Simulation summary

* In$_2$GaAl$_2$Sb$_5$ (No. 44): r²SCAN cell volume per atom 31.5 Å³ per atom
* Ti5Mn3Ge4 (C2/m): PET-OMat-S (machine-learned potential) cell volume per atom 14.9 Å³ per atom
* D019 La$_3$Al: r²SCAN cell volume per atom 30.9 Å³ per atom
* YRh2PtB (P4/mmm): r²SCAN cell volume per atom 14.9 Å³ per atom